Computed values

Within PBE, Na3ScCl6 (P21/c) (-0.8% biaxial strain in the (001) plane) (remark: without LO-TO splitting) is found to have an ω_max(Γ) of 308 1/cm.